Simulation summary

WP$_2$O$_8$ in P-3m1 by r2SCAN+rVV10 shifted to the HSE06 gap -> refractive index at 589 nm (across c) 2.19, refractive index at 589 nm (along c) 2.15
AgGaO$_5$Se in C2/c by r2SCAN meta-GGA -> gap slope with pressure 6.7 meV/GPa, calculated gap slope with log volume -0.58 eV, calculated least direct gap slope with log volume -0.96 eV, hydrostatic bulk modulus 86.2 GPa
MnPdAu2 in I-4m2 by r2SCAN meta-GGA -> reflectance (450 nm) 49 %, reflectance (550 nm) 52 %, reflectance (633 nm) 53 %, reflectance (650 nm) 53 %
IrBiS in Pca2$_1$ by r2SCAN with spin–orbit coupling -> valence spin splitting 220 meV, conduction spin splitting 47 meV, conduction spin splitting coefficient α 0.52 eV Å
Pd7Al2Sn in I4/mmm by r2SCAN meta-GGA -> bulk modulus 152 GPa
MnBi$_2$Se$_4$ in C2/m by r2SCAN+rVV10 shifted to the HSE06 gap -> refractive index at 589 nm (at 35° from a) 4.69, refractive index at 589 nm (at 13° from c) 4.80, refractive index at 589 nm (at 17° from b) 4.91
Cr$_2$AgKO$_7$ in Pnma by r2SCAN meta-GGA -> nearest neighbours (Cr–O) 1.59 Å, nearest neighbours (Ag–O) 2.24 Å, nearest neighbours (K–O) 2.74 Å
ReRbCsS$_4$ in P2$_1$/m by r2SCAN+rVV10 -> states at the Fermi level per eV per atom of its element (Re 5d) 1.46, states at the Fermi level per eV per atom of its element (S 3p) 0.44
AlGaCaSr in Amm2 by r2SCAN meta-GGA -> width of hyperbolic range 0.00 eV, mean interband ε2 from 800 to 2500 nm 20
RuRhBiO$_6$ in P4$_2$nm by r2SCAN meta-GGA -> formation energy -1.04 eV per atom
EuFrPS$_4$ in P2$_1$/m, 151Eu Mössbauer spectroscopy by r2SCAN+rVV10 -> isomer shift against EuF3 (Eu) -12.8 mm/s, quadrupole coupling (Eu) -11.20 mm/s, field gradient Vzz (Eu) -8.91 ×10²¹ V/m², field gradient's asymmetry (Eu) 0.54
Nb$_3$Cl$_8$ in P-3m1 by r2SCAN+rVV10 shifted to the HSE06 gap -> refractive index at long wavelengths 2.58, electronic permittivity 6.66, refractive index at 589 nm 2.68, birefringence at long wavelengths 0.617, birefringence at 589 nm 0.701, onset of direct absorption at 1 per μm 1.35 eV
MnCeNa$_2$S$_4$ in Imma by r2SCAN meta-GGA -> hole mass (along a) 0.73 m_e, hole mass (along b) 1.7 m_e
ZrInS$_2$ in P3m1 by r2SCAN+rVV10 -> mean interband ε2 from 800 to 2500 nm 12
C$_{12}$H$_{10}$ClFN$_2$O$_2$ in P-1 by r2SCAN+rVV10 shifted to the HSE06 gap -> onset of direct absorption at 1 per μm 3.92 eV, calculated onset above band gap 0.08 eV, onset of direct absorption at 10 per μm 3.95 eV, direct absorption at 589 nm 0.00 per μm, efficiency of an ideal solar cell 0.5 μm thick by direct absorption 0.1 %
Ga$_6$Mg$_5$ in Cmmm by r2SCAN meta-GGA -> elastic constant (C11) 130 GPa, elastic constant (C12) 26.6 GPa, elastic constant (C13) 32.6 GPa, elastic constant (C22) 139 GPa, elastic constant (C23) 40.0 GPa, elastic constant (C33) 53.7 GPa
Sr$_3$IO$_7$ in Cm by r2SCAN shifted to the HSE06 gap -> refractive index at 589 nm (at 22° from c) 1.81, refractive index at 589 nm (along b) 1.84, refractive index at 589 nm (at 55° from a) 1.89
Al$_2$MgS$_4$ in Fd-3m by r2SCAN meta-GGA -> electron density of states mass 0.84 m_e, effective density of conduction states at 300 K 1.9e+19 per cm³, distance to the next conduction band 0.00 eV, hole mass 1.0 m_e, hole density of states mass 7.5 m_e, effective density of valence states at 300 K 5.2e+20 per cm³
GaZn$_6$ in R-3 by r2SCAN meta-GGA -> electrons per atom (filled shells, Zn 3d) 10, band centre from the Fermi level (filled shells, Zn 3d) -7.84 eV, electrons per atom (filled shells, Ga 4s) 1.7, band centre from the Fermi level (filled shells, Ga 4s) -6.08 eV, electrons per atom (filled shells, Ga 4p) 3.0, band centre from the Fermi level (filled shells, Ga 4p) -3.92 eV
C3H6P2O3 in Pmn21 by r2SCAN+rVV10 -> energy above hull 326 meV/atom, cohesive energy 4.25 eV/atom, density 1.71 g/cm³
NpK$_2$Te$_3$ in C2/m by HSE06 hybrid DFT -> calculated band gap 1.75 eV
Ru$_2$CoMn$_3$As$_3$ in Amm2 by r2SCAN meta-GGA -> mean Bader charge (Mn) 0.91 e, mean Bader charge (Co) -0.02 e, mean Bader charge (Ru) -0.36 e, mean Bader charge (As) -0.66 e
TcNbS$_4$ in Pm by r2SCAN+rVV10 -> electrons per atom (filled shells, Nb 4d) 4.1, electrons per atom (filled shells, Tc 4d) 5.6, band centre from the valence band top (filled shells, Tc 4d) -3.51 eV, electrons per atom (filled shells, S 3p) 4.3, band centre from the valence band top (filled shells, S 3p) -3.82 eV
BeNa$_2$Te$_2$ in Ibam by r2SCAN+rVV10 -> quadrupole coupling size (Be) 0.057 MHz, highest NQR line (Be) 0.031 MHz, field gradient Vzz (Te) -17.6 ×10²¹ V/m², field gradient's asymmetry (Te) 0.00
AuCu$_4$Y$_5$ in P4/mmm by r2SCAN meta-GGA -> calculated band gap with spin-orbit coupling 0.00 eV
Ni6PdAl in P4/mmm by r2SCAN meta-GGA -> interband ε2 (3 eV) 9.6, interband ε2 (5 eV) 5.7
Ir$_3$Mn in Pm-3m by r2SCAN meta-GGA -> wavelength (dip in reflectance) 560 nm, reflectance (dip in reflectance) 66 %
Mo$_2$V$_5$Ti$_2$ in C2/m by r2SCAN meta-GGA -> states at the Fermi level 1.04 per eV per atom
TcLiRbCl$_6$ in P-31c by r2SCAN+rVV10 -> mean Bader charge (Rb) 0.89 e, mean Bader charge (Li) 0.91 e, mean Bader charge (Tc) 1.75 e, mean Bader charge (Cl) -0.59 e
Cu$_2$RhFe in I-4m2 by r2SCAN meta-GGA -> field gradient Vzz (Fe) -1.82 ×10²¹ V/m², field gradient's asymmetry (Fe) 0.00, field gradient Vzz (Rh) 0.52 ×10²¹ V/m², field gradient's asymmetry (Rh) 0.00
V$_2$ZnSe$_4$ in I4$_1$/amd by r2SCAN meta-GGA -> magnetisation 0.32 T, spin polarisation at Fermi level 100 %
K$_2$Co(SeO$_4$)$_2$·2H$_2$O in P-1 by r2SCAN+U -> Neel temperature 3.4 K, mean field temperature 13 K, Curie Weiss temperature -13 K, magnon bandwidth 2.3 meV, fastest magnon speed 1.9 km/s, slowest magnon speed 0.14 km/s